DFT results

Formula & Case & Functional & Remark & Passivation reaction energy (negative if exothermic) exchanging atoms with trigonal Se (Fermi level at mid-gap of amorphous InGaZnO4) [eV] & Energy change on passivating with H₂Se and liberating H₂ (negative if exothermic), EF at mid-gap of amorphous InGaZnO₄ [eV] \\
\hline
an O vacancy with added Se near the interface of amorphous Al2O3 on amorphous InGaZnO4 & 0.6 Å into the amorphous Al2O3 from interface 1 & r2SCAN & one site in one model; a lower structure may be missing; the passivant doesn't stay bonded at the defect; includes a wider rearrangement of the stack; its depth differs with its charge; not checked against measurements & 2.24 & 2.07 \\
defect complex of an oxygen vacancy and an added selenium atom near the a-SiO₂/a-InGaZnO₄ heterointerface (model 2) & 0.5 angstroms inside the InGaZnO₄ (amorphous) from interface 1 & r2SCAN & one site in one model; includes a wider rearrangement of the stack; a lower structure may be missing; not checked against measurements & 0.19 & 0.03 \\